compound	symmetry	system	method	strain energy [meV/atom]	avg. in-plane stress (+ = tension) [GPa]
hexagonal Mn5Si3	No. 193	biaxial ε∥ = +1.5%, (0001) plane	PET-OMat-S (machine-learned potential)	4.917	4.188